Simulation summary

| Compound | System | Method | Remark | Co 2p3/2 relative binding energy (substrate line set to zero) [eV] | Initial-state term of ΔEB(Co 2p3/2) relative to the substrate line [eV] | Co 2p3/2 final-state shift vs. the substrate line [eV] |
|---|---|---|---|---|---|---|
| pristine Co(0001) | surface Co atom (bonded to H and 9 Co, and to Si of the adsorbate; 0.1 Å above the adsorbate-free surface's top heavy atom) beside the adsorbed product of the step SiH2Cl* → SiH2* + Cl* (earlier: SiH2Cl2 dissociates at its bond to Cl), at a coverage of 1.19/nm² | r2SCAN ΔSCF on r2SCAN+rVV10 geometries | its lab check passed, but had no case like this; the product may have lower forms; about the mean of a spin-split line | -0.02 | -0.13 | 0.11 |